compound; symmetry; case; theory; result
W2MoReS8; P-6m2; +3% [1-100]/[11-20] shear strain; optB88-vdW; D(E) averaged from about 0.4 eV below to about 0.4 eV above E_F 0.277 states/eV per atom
ordered W0.5Mo0.5STe; P3m1; -; LDA; theoretical smallest direct gap 1.325 eV
GeHf2N4; P21/m; -; optB88-vdW; theoretical smallest direct gap 1.646 eV
In3Al3P3Sb2As; Aem2; -; PBE; heat of formation -0.29 eV/atom
NaAgBr2; P3m1; in the unit cell of NaAgCl2; HSE06@PBE; theoretical band gap 3.24 eV
GaB3N2Sb2; Pmm2; -; PW91; theoretical band gap 0.00 eV
Ge2Ga2O5; P-3m1; -; LDA; electron effective mass 0.94 m_e
Sn3BiSb5Te12; -; isolated sheet; PET-OMat-S (machine-learned potential); heat of formation -0.19 eV/atom